Computed values

Calculations on monoclinic Zn3Al5SiSb3Te4 (No. 6) (wavelength: 248) with hybrid DFT (HSE06) yield a HSE06 refractive index at 248 nm of 2.75 and a Δn at 248 nm (HSE06 bands) of 0.232.
Calculations on orthorhombic ZnAlSbTe (No. 31) (wavelength: 248) with hybrid DFT (HSE06) yield a HSE06 refractive index at 248 nm of 2.95 and a Δn at 248 nm (HSE06 bands) of 0.032.
Calculations on tetragonal AgZn2InTe4 (No. 121) (wavelength: 248) with hybrid DFT (HSE06) yield a HSE06 refractive index at 248 nm of 3.03 and a Δn at 248 nm (HSE06 bands) of 0.443.
Calculations on trigonal Pb4CuSe4I (No. 156) (wavelength: 248) with hybrid DFT (HSE06) yield a HSE06 refractive index at 248 nm of 1.44 and a Δn at 248 nm (HSE06 bands) of 0.019.
Calculations on hexagonal GeSe (No. 186) (wavelength: 248) with hybrid DFT (HSE06) yield a HSE06 refractive index at 248 nm of 2.28 and a Δn at 248 nm (HSE06 bands) of 0.365.
With hybrid DFT (HSE06), we obtain for α-MnTe (No. 194) (wavelength: 248) a HSE06 refractive index at 248 nm of 2.52 and a Δn at 248 nm (HSE06 bands) of 0.196.
Calculations on CuGa4As3Se2 (I-4m2) (wavelength: 248) with hybrid DFT (HSE06) yield a HSE06 refractive index at 248 nm of 3.25 and a Δn at 248 nm (HSE06 bands) of 0.073.
With hybrid DFT (HSE06), we obtain for rhombohedral CaThP2 (No. 166) (wavelength: 248) a HSE06 refractive index at 248 nm of 2.43 and a Δn at 248 nm (HSE06 bands) of 0.223.